trigonal PtAuGa₂ (P3̄m1), Cu dopant on an Au site, 1 out of 9; DFT-PBEsol; N(E) within ~0.4 eV of E_F: 0.357 states/eV per atom
orthorhombic Ta₆Mo₅Co (Immm), neutral C at an interstitial site, 24-atom host supercell; DFT-HSE06; N(E) within ~0.4 eV of E_F: 0.418 states/eV per atom
V5RhPt4 (P4/mmm), Zn substituting for Pt (site 1 of 2), 25% Zn; DFT-r2SCAN; N(E) within ~0.4 eV of E_F: 0.783 states/eV per atom
tetragonal Fe₇PtNi₆ (P4/mmm), Co dopant on a Fe site (site 1 of 4), with 14.3% cobalt; DFT-PBEsol; N(E) within ~0.4 eV of E_F: 0.860 states/eV per atom; spin polarization around the Fermi energy: -42.12 %; total magnetization of the cell: 21.62 μB; maximum site-projected spin moment: 2.643 μB
monoclinic In₅N₂PAs₂ (Cm), Sn dopant on an As site, 1 out of 6; DFT-r2SCAN; N(E) within ~0.4 eV of E_F: 0.089 states/eV per atom
hexagonal Ru₂B₃ (P6₃/mmc), Nb dopant on a Ru site, 1 out of 16; DFT (LDA); N(E) within ~0.4 eV of E_F: 0.240 states/eV per atom
CoNiAl2 (P4/mmm); DFT-HSE06; N(E) within ~0.4 eV of E_F: 0.276 states/eV per atom; spin polarization around the Fermi energy: -8.58 %; maximum site-projected spin moment: 1.203 μB
rhombohedral Ta₂Co₃Au₂ (R3̄m); DFT-PBEsol; N(E) within ~0.4 eV of E_F: 0.803 states/eV per atom